DFT results

ferroelectric orthorhombic hafnia, magnesium substitutional on hafnium complexed with a scandium substitutional on hafnium (Mg_Hf–Sc_Hf), charge 0, spin 1/2, about C1 symmetry, nucleus: O with 2 Hf at 2.05 to 2.07 Å and 1 Sc at 2.16 Å, 2.67 Å from the atom with the most spin by PBEsol on HSE06 geometries (remark: a lower, rearranged state exists; the electron may be partly the host's own) → isotropic ¹⁷O hyperfine coupling a -5.30 MHz, axial ¹⁷O hyperfine coupling b (A∥ = a + 2b) -13.3 MHz, quadrupole coupling eQVzz/h of ¹⁷O 0.94 MHz, net spin on the atom (in its Voronoi cell) 0.085 electrons